- AuCsSe3 (space group C2/c), gap: HSE06, wavelength: 589, thickness: 500: an independent-particle absorption spectrum (r2SCAN+rVV10, shifted to HSE06's gap) computed blueshift of the optical absorption onset from the electronic band gap 0.35 eV, polarization anisotropy of the absorption onset 0.13 eV, α(589 nm) 1.11 per μm, theoretical maximum solar cell efficiency for a film 500 nm thick 16.9 %, real refractive index (589 nm) 3.17, optical birefringence at 589 nm 0.683
- Be3CoMo2 (space group P6_3/mmc): DFT (r2SCAN) enthalpy of formation -0.26 eV/atom
- CsLaGeS4 (space group P21): DFT-PBE volume per atom 30.6 Å^3/atom
- FeCdF4 (space group I4_1/amd): r2SCAN+U total magnetic moment per atom 0.00 μB/atom
- PbRa2O4 (space group Pnma): DFT (r2SCAN) volume per atom 20.9 Å^3/atom
- ordered Cs0.5Rb1.5S (space group Pmc2_1): an optimally tuned hybrid (PBE-based) short-range HFX fraction αSR (tuned) 34.8 %, Wannier function spread (tuning orbital) 2.77 Å²
- Ru2SiSe4 (space group Fd-3m): hybrid DFT (HSE06) computed bandgap 0.00 eV
- Li3AuC4 (space group R32): DFT (r2SCAN) volume per atom 13.4 Å^3/atom
- AcGdO3 (space group Pnma): PBEsol, quasi-harmonic to first order average linear thermal expansion coefficient at 300 K (PBEsol) 6.7 ppm/K, average linear thermal expansion coefficient from 300 to 1000 K calculated with PBEsol 7.5 ppm/K, thermodynamic Gruneisen parameter γth from PBEsol at T = 300 K 1.18
- Li2Ga (space group Cmcm): DFT-PBE D_calc 2.98 g/cm^3, signed distance to the hull of all other phases (positive above) -10 meV/atom, E_coh 2.25 eV/atom, DOS at EF 0.25 per eV per atom
- RuSn2Br6 (space group R-3): vdW-DF-cx enthalpy of formation -0.52 eV/atom
- PtFe3 (space group P6_3/mmc): DFT (r2SCAN) enthalpy of formation -0.12 eV/atom
- InHg2K (space group Fm-3m): DFT (r2SCAN) total magnetic moment per atom 0.00 μB/atom
- La2NiMnO6 (space group C2/m): r2SCAN+U D_calc 6.95 g/cm^3
- VCuRb2S4 (space group Fddd): r2SCAN+rVV10 energy required to release solid S 1.31 eV/atom, relative mass loss Δm/m0 for the first S removal step 7.3 %
- Mn2BeO4 (space group Pnma): hybrid DFT (HSE06) highest magnetic moment on any atom 3.42 μ_B, magnetisation μ0M 0.70 T, magnetic energy difference ΔE = E_other − EFM (lowest-energy other order) -43 meV per magnetic atom
- BaSi3P2Se4 (space group C2): hybrid DFT (HSE06) computed bandgap 2.54 eV
- ZnHg2Te2Cl2 (space group I2_12_12_1): hybrid DFT (HSE06) computed direct band gap 2.42 eV
- Ca2AlNbO6 (space group P21/c): DFT (r2SCAN) D_calc 4.44 g/cm^3, signed distance to the hull of all other phases (positive above) -26 meV/atom, E_coh 6.41 eV/atom
- guanajuatite (Bi2Se3): r2SCAN+rVV10 D_calc 7.65 g/cm^3, signed distance to the hull of all other phases (positive above) 11 meV/atom, E_coh 3.07 eV/atom; vs experiment: Bi2Se3 (R-3m): density = 7.51 g/cm³ (298 K), cohesive energy = 2.62 eV per atom (heats of formation)
- FeOCl·2H2O (space group P2/c): r2SCAN+rVV10 D_calc 2.58 g/cm^3, E_coh 3.85 eV/atom
- Zn3Cs2S4 (space group Ccce): hybrid DFT (HSE06) volume per atom 26.3 Å^3/atom
- ZrK4O4 (space group P-43m): hybrid DFT (HSE06) total magnetic moment per atom 0.00 μB/atom
- Zr3Ti2Sn3C (space group P63/mcm): DFT-PBEsol volume per atom 18.2 Å^3/atom